DFT results

We ran RPBE//r2SCAN+rVV10 on the etch step *NiCl + *Cl → NiCl2(g) (the Ni is an adatom, and takes Cl from the terrace) on NiAl(110) with 1.1 Cl per nm² on the terrace (0.92 nm² slab cell) (remark: not checked against measurements) and found that its reaction energy (to the adsorbed product in its lowest form found) is -0.33 eV.
We ran hybrid DFT (HSE06) on O on As's site with added H near the interface of Al2O3 on As-terminated In0.5Ga0.5As(001) (at a depth of 4.4 Å in In0.5Ga0.5As, measured from interface 1 between its upper As-terminated (001) face and Al2O3) (remark: one site in one model) and found that its net spin moment (charge state +1) is 1 μB and its largest Hirshfeld spin of one atom, on Ga (charge state +1) is 0.39 μB.
We ran r2SCAN+rVV10 on an S atom (bonded to H and C, and to Mo of the surface) of intact adsorbed PhSH on Mo(110)-(2×1) with 0.5 ML of O in threefold hollow sites (coverage 0.89 × 10¹⁴ cm⁻²) and found that its bond length S-H is 1.35 Å, its bond length S-C is 1.78 Å, its bond length S-Mo (to the surface) is 2.63 Å and its height above the adsorbate-free surface's top heavy atom is 1.5 Å.
When the nitrogen–nitrogen complex (N_{i}–N_{i}) in 4H-SiC (P63mc) (4H polytype, charge -1, spin 1/2, about C1 symmetry, nucleus: Si with 4 C at 1.90 to 1.99 Å and 1 N at 1.97 Å, 1.97 Å from the atom with the most spin) is calculated with hybrid DFT (HSE06) (remark: this charge is never the stable one; the isotropic part lacks core polarization), the isotropic ²⁹Si hyperfine coupling a is 23.0 MHz and the axial ²⁹Si hyperfine coupling b (A∥ = a + 2b) is -2.28 MHz.